First-principles data

an O vacancy near the interface of amorphous Al2O3 on β-Ga2O3(-201), 5.4 Å into the amorphous Al2O3 from interface 2, at a site bonded to 3 Al / TASK (remark: one site in one model; not converged with the cell's size; a lower structure may be missing; the same calculation in HSE06 missed its lab check) / ε(+2/0) above the β-Ga2O3 valence band maximum: 3.28 eV